We ran r2SCAN-D4//ωB97X-D3(BJ) on gaseous Mo(C2H4)(CO)4 (name: tetracarbonyl(ethylene)molybdenum) (remark: not checked against measurements) and found that its vertical ionization potential is 8.09 eV, its IP_ad is 7.94 eV, its electron affinity at the fixed neutral geometry is 1.21 eV, its electron affinity E(optimized neutral) − E(optimized anion) is 1.78 eV and its first VDE of the corresponding monoanion is 2.15 eV.
When gaseous SnMeCl2 (name: dichloro(methyl)tin) is calculated with B2GP-PLYP-D3(BJ)//ωB97X-D3(BJ) (remark: not checked against measurements), the vertical ionization potential is 8.71 eV, the IP_ad is 7.78 eV, the electron affinity at the fixed neutral geometry is 2.43 eV, the electron affinity E(optimized neutral) − E(optimized anion) is 3.14 eV and the first VDE of the corresponding monoanion is 3.55 eV.
When gaseous SnF2(NH2)2 (name: diamidodifluorotin) is calculated with CCSD(T)//ωB97X-D3(BJ) (remark: not checked against measurements), the vertical ionization potential is 10.87 eV, the IP_ad is 9.73 eV, the electron affinity at the fixed neutral geometry is 0.21 eV, the electron affinity E(optimized neutral) − E(optimized anion) is 1.09 eV and the first VDE of the corresponding monoanion is 2.63 eV.
We ran PBE0-D3(BJ)//ωB97X-D3(BJ) on gaseous YH2 (name: yttrium dihydride) (remark: not checked against measurements) and found that its vertical ionization potential is 6.29 eV, its IP_ad is 6.22 eV, its electron affinity at the fixed neutral geometry is 0.73 eV, its electron affinity E(optimized neutral) − E(optimized anion) is 0.77 eV and its first VDE of the corresponding monoanion is 0.79 eV.
We ran B2GP-PLYP-D3(BJ)//ωB97X-D3(BJ) on gaseous Ga(SiH3) (name: (silyl)gallium) (remark: not checked against measurements) and found that its vertical ionization potential is 7.63 eV, its IP_ad is 7.31 eV, its electron affinity at the fixed neutral geometry is 0.49 eV, its electron affinity E(optimized neutral) − E(optimized anion) is 0.57 eV and its first VDE of the corresponding monoanion is 0.62 eV.
We ran r2SCAN-D4//ωB97X-D3(BJ) on gaseous GaEt3 (name: triethylgallium (TEGa)) (remark: this method's mean absolute error is over its lab check's limit) and found that its vertical ionization potential is 8.36 eV.
When gaseous AlH(NHMe) (name: hydrido(methylamido)aluminium) is calculated with PBE0-D3(BJ)//ωB97X-D3(BJ) (remark: not checked against measurements), the vertical ionization potential is 7.69 eV, the IP_ad is 6.85 eV, the electron affinity at the fixed neutral geometry is 0.57 eV, the electron affinity E(optimized neutral) − E(optimized anion) is 0.93 eV and the first VDE of the corresponding monoanion is 1.19 eV.
When gaseous Hf(O)H2 (name: dihydridooxohafnium) is calculated with B2GP-PLYP-D3(BJ)//ωB97X-D3(BJ) (remark: not checked against measurements), the vertical ionization potential is 10.23 eV, the adiabatic ionisation energy to the rearranged cation is 7.45 eV, the electron affinity at the fixed neutral geometry is 1.34 eV, the electron affinity E(optimized neutral) − E(optimized anion) is 1.41 eV and the first VDE of the corresponding monoanion is 1.49 eV.
When gaseous InMe(dmp) (name: (3-dimethylaminopropyl)(methyl)indium) is calculated with PBE0-D3(BJ)//ωB97X-D3(BJ) (remark: not checked against measurements), the vertical ionization potential is 5.85 eV, the IP_ad is 4.87 eV, the electron affinity at the fixed neutral geometry is 0.24 eV, the electron affinity E(optimized neutral) − E(optimized anion) is 0.79 eV and the first VDE of the corresponding monoanion is 1.12 eV.
When gaseous Zn(NEtMe)2 (name: bis(ethylmethylamido)zinc) is calculated with PBE0-D3(BJ)//ωB97X-D3(BJ) (remark: not checked against measurements), the vertical ionization potential is 7.17 eV and the IP_ad is 6.81 eV.
When gaseous GaBr3(py) (name: tribromo(pyridine)gallium) is calculated with PBE0-D3(BJ)//ωB97X-D3(BJ) (remark: not checked against measurements), the vertical ionization potential is 9.29 eV, the IP_ad is 8.84 eV, the electron affinity at the fixed neutral geometry is 0.96 eV, the electron affinity E(optimized neutral) − E(optimized anion) is 1.44 eV and the first VDE of the corresponding monoanion is 1.77 eV.
When gaseous Ni(OAc) (name: (acetato)nickel) is calculated with r2SCAN-D4//ωB97X-D3(BJ) (remark: not checked against measurements), the vertical ionization potential is 7.90 eV and the IP_ad is 7.73 eV.